crystal & space group & theory & calculated density [g cm⁻³] & E$_{coh}$ [eV atom⁻¹] \\
\hline
Ca2IrI & No. 166 & r²SCAN+rVV10 & 5.90 & 4.11 \\